Calculated properties

* Rb2ScSbS4 (P2/m): r2SCAN meta-GGA Debye temperature ΘD from the average sound velocity 312.1 K